formula & symmetry & case & method & remark & result \\
\hline
alpha-quartz silicon dioxide & P3$_{2}$21 & Zr-S pair (Zr$_{\mathrm{Si}}$–S$_{\mathrm{O}}$), net spin 0 μB at charge +2 and 1 μB at charge +1, in a metastable form at charge +1 & r2SCAN meta-GGA & it has rearranged away from the named sites; one vibration describes it poorly; from an extrapolated curve; such values missed their lab check & Huang–Rhys factor in charge state +2, starting from the geometry of charge state +1 62 \\
bixbyite In2O3 & Ia-3 & Zn on In's site next to a vacancy of In, on the In site with 6 O neighbours at a mean 2.18 Å and the In site with 6 O neighbours at a mean 2.19 Å, net spin 2 μB at charge 0 and 1 μB at charge -1 & r2SCAN meta-GGA & one vibration describes it poorly; such values missed their lab check & Huang–Rhys factor in charge state 0, starting from the geometry of charge state -1 30; ħΩ (charge 0, 0/-1 configuration coordinate) 19 meV; ħΩ (charge -1, 0/-1 configuration coordinate) 30 meV \\